Calculated properties

## monoclinic SnGeSiN4 in Pm
GLLB-SC results
calculated bandgap: 2.9 eV

## BaSrAu10 in P6/mmm, -1.6% uniaxial strain along [0001]
DFT-PBEsol results
mass per unit volume: 14.48 g cm⁻³
mean ε_trans: 0.705 %

## rhombohedral Zr4NbN5 in R-3m
MACE-MPA-0 (machine-learned potential) results
shear modulus (VRH average): 114.6 GPa
E_VRH: 299.6 GPa
elastic modulus C11: 401.6 GPa
elastic modulus C12: 172.0 GPa
elastic modulus C13: 201.3 GPa
elastic modulus C33: 385.8 GPa

## tetragonal TaMoC2 in P4/mmm, +1% uniaxial strain along [110]
AM05 results
average volume per atom: 11 Å^3/atom

## AlBiO2Te in I4mm
MACE-MPA-0 (machine-learned potential) results
average volume per atom: 19 Å^3/atom

## trigonal GaScN2 in P3m1
DFT-PBEsol results
enthalpy of formation: -1.1 eV atom⁻¹

## trigonal AgInAsCl in P3m1
DFT-PBEsol results
calculated minimum direct band gap: 0.267 eV

## cubic GaCu3 in Pm-3m
MACE-MPA-0 (machine-learned potential) results
average volume per atom: 13 Å^3/atom

## orthorhombic TiMoN2F4 in Amm2
GLLB-SC results
remark: doubtful
hole effective mass mh* harmonically averaged over directions: 0.796 m_0

## cubic NiAs2
DFT-PBE results
near-Fermi-level density of states (DOS, window half-width ≈ 0.4 eV): 0.303 states/eV per atom

## rhombohedral Cu3TaSe3S in R3m, +1% biaxial strain in the (11-20) plane
DFT-PBEsol results
calculated bandgap: 1.6 eV

## hexagonal Ni2Cu3Co3 in P-6m2, on the lattice of Ni2Cu3Al3
DFT-PBE results
magnetic moment per atom: 0.8 μB per atom